Computed values

Compound & Space group & Case & Functional & Remark & Result \\
\hline
bond-breaking step that turns adsorbed CH$_{3}$CH into adsorbed CH$_{2}$CH plus hydrogen adatom on Hf/N-terminated HfN(100) & - & - & harmonic transition-state theory on r2SCAN+rVV10//rev-vdW-DF2 & the same calculation in rev-vdW-DF2 missed its lab check on barriers & log10(k$_{f}$/s⁻¹) at 200 °C 7.3; log10(k$_{f}$/s⁻¹) at 300 °C 8.2; log10(k$_{f}$/s⁻¹) at 400 °C 8.8; log10 k$_{b}$ (s⁻¹ per site, unit coverages) at 300 °C 4.7 \\
Hf(NEtMe)4 adsorbed on α-cristobalite SiO2(101) with 4.9 F per nm² & - & coverage 0.61 per nm², intact & r2SCAN+rVV10 & - & shortest bond from adsorbate Hf to surface F 2.26 Å; shortest bond from adsorbate N to surface Si 1.86 Å; largest change in Hf-N bond length on adsorption 0.256 Å; largest change in C-N bond length on adsorption 0.040 Å; largest change in C-H bond length on adsorption -0.015 Å \\
the reaction CH2CH* → CH2* + CH* on Si/Ti-terminated Ti5Si3(0001) & - & - & RPBE//rev-vdW-DF2 & not checked against measurements; the program warned about an electronic state & ΔE$_{r}$ (each adsorbed species calculated separately) -0.36 eV \\
amorphous indium gallium zinc oxide with an atomic ratio of In:Ga:Zn = 1:2:1 & - & In atom (with a share of the trapped electrons; neighbours O at 2.15, 2.17, 2.25 and 2.30 Å; nearest metal Ga at 2.76 Å; 2.13 Å from the defect) at an O vacancy with one H 3.9 Å away (charge -1; as H on metal; the missing O was bonded to 2 Ga and 1 Zn; the metals nearest to the vacant site are Ga at 1.3 Å, Ga at 2.1 Å, In at 2.1 Å, Ga at 3.3 Å and Ga at 3.4 Å) & r2SCAN ΔSCF & not checked against measurements; a learned potential made the glass; metals trap two of the electrons, and in HSE06 such forms are almost never as stable as charge +1; without the cell's charged background, about 0.2 eV higher per unit of positive charge & In 3d BE shift vs. mean In BE of the defect-free film -0.35 eV \\
hexagonal rhenium & No. 194 & isolated 0.45 nm thick (0001) slab, 2 atomic layers & PBEsol on rescaled r2SCAN geometries & - & Fermi-level DOS per atom 1.15 states/(eV atom) \\
Cl-doped amorphous In-Zn-O (one Cl_O, In:Zn = 2:1) & - & - & HSE06 (relaxed in HSE06) & a learned potential made the glass; not checked against measurements; the sites that gave a value needn't be typical; some of the neutral vacancies are shallow in r2SCAN, and may ionise in a larger cell & standard deviation over sites of the Fermi level, counted upwards from the conduction band minimum, at which the ion takes two electrons and parts into a neutral O vacancy and a distant ion (charge +1) 0.16 eV \\
monoclinic hafnium oxide & - & Cu–N complex (Cu$_{\mathrm{i}}$–N$_{\mathrm{O}}$), charge -1, spin 1/2, on the O site with 4 Hf at a mean 2.20 Å, about C1 symmetry, nucleus: O with 1 Cu at 1.97 Å and 3 Hf at 2.10 to 2.20 Å, 1.97 Å from the atom with the most spin & hybrid DFT (HSE06) & this charge is never the stable one & Fermi contact hyperfine coupling a$_{iso}$ of ¹⁷O -23.2 MHz; axial component of the ¹⁷O hyperfine tensor, (A∥ − A$_{iso}$)/2 -10.4 MHz; electric quadrupole interaction constant eQV_zz/h of O-17 -1.76 MHz; η$_{Q}$ 0.68; spin density integrated over the atom's Voronoi cell 0.064 electrons; l = 0 projected spin population in the atom's PAW sphere 0.003 electrons \\
tetragonal tungsten disilicide & No. 139 & Os at an interstitial site & RPBE on r2SCAN geometries & not checked against measurements; may not be converged with the cell's size & dissolution energy of Os, referenced to bulk Os 5.90 eV \\
bare MgO(100) & - & ordered monolayer of the sulfonic acid C4H10O3S (R-SO3H → RSO3* + H*, R = butyl, H* on a surface anion) & optB88-vdW on rev-vdW-DF2 geometries & not checked against measurements; a small difference, which magnifies errors & incremental reaction energy per added molecule (3.25 → 3.79 nm⁻², negative if exothermic) -0.2 eV; incremental reaction energy per added molecule (3.79 → 4.55 nm⁻², negative if exothermic) -3.8 eV \\
Ga-site vacancy close to the HfO$_{2}$/GaN(0001) interface & - & 6.1 Å into the GaN from interface 1, the Ga face, (0001), of GaN against HfO2, at a site bonded to 4 N, Fermi level at the VBM of GaN, against α-Ga & hybrid DFT (HSE06) & one site in one model; not converged with the cell's size; a hybrid's energy for a metal is a doubtful reference; not checked against measurements & formation energy of the defect with charge q = -3 12.63 eV \\
atomic sulfur incorporated interstitially just below the Sc-terminated (010) facet of ScSi & - & axes c < a < b, 1.7 S atoms/nm², most stable site up to 2.15 Å deep & r2SCAN+rVV10 on rescaled rev-vdW-DF2 geometries & the same calculation in rev-vdW-DF2 missed its lab check on pure metals; run without spin, though it may be magnetic; metastable, as a structure with a displaced host atom lies over 1 eV lower & E$_{abs}$(S) relative to gas-phase H$_{2}$S minus H$_{2}$ (negative = energetically favorable) 1.79 eV; E − E(S on surface) 4.08 eV \\
oxygen at an interstitial site near the junction of monoclinic-phase HfO$_{2}$(001) and amorphous SiO$_{2}$ & - & 5.1 Å into the monoclinic HfO2 from interface 2, bonded to 3 Hf + 1 O at charge +2, bonded to 3 Hf at charge -2 & hybrid DFT (HSE06) & one site in one model; the defect moves or rebonds away from this site & M$_{tot}$ (spin) for charge state -1 1 Bohr magnetons; nearest-neighbour distance of the O atom (O–Hf), q = -1 2.048 Å; q$_{IAO}$(O), charge state -1 -0.74 e; max. Hirshfeld spin per atom (O, q = -1) 0.51 Bohr magnetons \\